α-quartz SiO$_{2}$ (P3$_{1}$21, trigonal) (under biaxial strain of -2.4% in the (0001) plane) was studied in revPBE (remark: doubtful), where its hole mass (harmonic mean over directions) equals 3.530 m_e.